With HSE06, we obtain for a gallium–oxygen divacancy (V$_\text{Ga}$–V$_\text{O}$) in InGaZnO$_{4}$ (space group No. 10) (Ga and Zn ordered in rows, charge 0, spin 1/2, on the O site with 2 Ga and 2 Zn at a mean 1.99 Å, about C1 symmetry, nucleus: Zn with 4 O at 1.96 to 1.99 Å, 1.99 Å from the atom with the most spin) (remark: the isotropic part lacks core polarization) an a$_{iso}$(⁶⁷Zn) of -16.4 MHz and an axial hyperfine parameter b(⁶⁷Zn) (where A∥ = a + 2b) of -1.27 MHz.
Calculations on a tin–vacancy defect pair (Sn$_\text{Zn}$–V$_\text{Zn}$) in ZnO (charge +1, spin 1/2, about C1 symmetry, nucleus: Zn with 4 O at 1.93 to 2.01 Å, 2.01 Å from the atom with the most spin) with DD-PBE0 on HSE06 geometries (remark: the isotropic part lacks core polarization) yield an a$_{iso}$(⁶⁷Zn) of -17.2 MHz and an axial hyperfine parameter b(⁶⁷Zn) (where A∥ = a + 2b) of 2.19 MHz.